orthorhombic intermetallic Ca$_{2}$AuGa(010) surface (#38), 6.1 Å thick film by r²SCAN+SOC => γ$_{surf}$ 0.80 J/m²
trigonal intermetallic Ta$_{5}$Mo(10$\bar{1}$0) surface (#164), 4.0 Å thick film by r²SCAN => mean density of states in a window of roughly ±0.2 eV centred on E$_{F}$ 1.387 states/eV per atom
Ag2NiO2 (R-3m) by PBEsol => mean density of states in a window of roughly ±0.4 eV centred on E$_{F}$ 0.480 states/eV per atom, highest spin moment of any atom 0.427 μ_B
cubic Ti$_{3}$InN (titanium indium nitride) (#221), $\mathrm{Fe_{In}}$ defect, 1 of 8 replaced by r²SCAN => unit-cell parameter a 4.170 angstrom, mean distance between the dopant and its 12 nearest neighbours 2.862 angstrom, atomic volume change ΔΩ/Ω$_{0}$ -0.830 %
LaZnGa3 (P21/m) by PET-OMat-S (machine-learned potential) => K$_{0}$ 61 GPa
trigonal intermetallic YAuIn (#157), $\mathrm{Au_{Y}}^{×}$ defect, 27-atom cell, chemical potentials of the pure elements by HSE06 (remark: doubtful: it includes the strain energy of another functional's geometry) => defect formation enthalpy ΔH$_{f}$ 2.64 eV
trigonal ordered CaCu$_{2}$Si$_{0.5}$Ge$_{0.5}$(10$\bar{1}$0) surface (#164), 7.1 Å thick film by PBEsol+D3 => computed bandgap energy 0.00 eV
cubic intermetallic Pd$_{7}$Cu (#225), $\mathrm{Vac_{Cu}}^{×}$ defect, 32-atom supercell, Pd-rich conditions by PET-OMAD-S (machine-learned potential) => defect formation enthalpy ΔH$_{f}$ 1.26 eV
hexagonal Ti$_{4}$AlSiC$_{2}$ (#187), $\mathrm{Vac_{Ti}}^{×}$ defect (site 1 of 2), simulation box of 32 atoms by r²SCAN+rVV10 => mean density of states in a window of roughly ±0.4 eV centred on E$_{F}$ 0.404 states/eV per atom
TiVAl2 (I4/mmm), neutral Al vacancy, 36-atom cell, from the pure elements by PBEsol (remark: doubtful) => defect formation enthalpy ΔH$_{f}$ 2.89 eV
monoclinic TaPt$_{2}$S$_{2}$Se$_{4}$ (#8), $\mathrm{Vac_{Pt}}^{×}$ defect (next to 1 S and 5 Se), simulation box of 27 atoms by r²SCAN+D3(BJ) => mean density of states in a window of roughly ±0.4 eV centred on E$_{F}$ 0.288 states/eV per atom
monoclinic ordered CuIn$_{0.5}$Ga$_{0.5}$SeTe(100) surface (#5), 14.7 Å thick film by HISS+SOC => computed bandgap energy 1.88 eV
K2H6SnO6 (R-3), neutral H vacancy, 60-atom cell, from the pure elements by PET-OMat-S (machine-learned potential) => defect formation enthalpy ΔH$_{f}$ 2.66 eV
tetragonal Sc$_{2}$FeIr$_{5}$B$_{2}$ (scandium iron iridium boride) (#127) by PBEsol => mean density of states in a window of roughly ±0.4 eV centred on E$_{F}$ 0.425 states/eV per atom, spin polarization near the Fermi level -9.93 %, highest spin moment of any atom 3.112 μ_B
tetragonal Al$_{2}$SiS (#122) by MACE-MPA-0 (machine-learned potential) => K$_{0}$ 78 GPa
trigonal ordered Ga$_{0.5}$Al$_{0.5}$As$_{0.5}$Sb$_{0.5}$ (#156), $\mathrm{As_{Sb}}^{×}$ defect, 36-atom cell, chemical potentials of the pure elements by r²SCAN => defect formation enthalpy ΔH$_{f}$ -0.76 eV
rhombohedral BaZrP$_{2}$ (barium zirconium phosphide) (#166), (11$\bar{2}$0)-oriented surface, 3.9 Å thick film by HSE12s (remark: doubtful: this k-mesh is coarse for a metal) => E$_{vac}$ − E$_{CBM}$ 2.52 eV
MoN (P63/mmc), Sr substituting for Mo (site 1 of 2), 1 in 16 by HSE06 => mean density of states in a window of roughly ±0.4 eV centred on E$_{F}$ 0.279 states/eV per atom
rhombohedral ordered In$_{0.8}$Al$_{0.2}$N (#160), $\mathrm{Se_{N}}$ defect (site 5 of 5), 1 of 15 replaced by WC (remark: doubtful: it includes the strain energy of another functional's geometry) => substitution energy E$_{sub}$ 0.96 eV
tetragonal ordered Ba$_{0.75}$Ca$_{0.25}$MgPH (#107) by PBEsol => hole effective mass m$_{h}$* harmonically averaged over directions 0.720 m_e, ΔH$_{mix}$ relative to BaMgPH (P4/nmm) and CaMgPH (P4/nmm) 6.984 meV per atom
WIrO4 (Cmmm), (010) surface, 6.7 Å film by r²SCAN => γ$_{surf}$ 1.23 J/m²
Mn5Si3-type pentaniobium trisilicide by HISS => mean density of states in a window of roughly ±0.4 eV centred on E$_{F}$ 0.460 states/eV per atom
Mg2CuTeO6 (P1), neutral Mg vacancy (5-fold site), 30-atom cell by PBEsol+SOC (remark: doubtful: the moment doesn't fit the electron count, so bands are partly filled on this k-mesh) => net spin magnetic moment per cell 2.861 μ_B, highest spin moment of any atom 0.769 μ_B, largest absolute orbital contribution to an atom's magnetic moment 0.091 μ_B
orthorhombic Ti$_{5}$C$_{4}$O(010) surface (#71), 8.5 Å thick film by HSE06 => mean density of states in a window of roughly ±0.2 eV centred on E$_{F}$ 0.145 states/eV per atom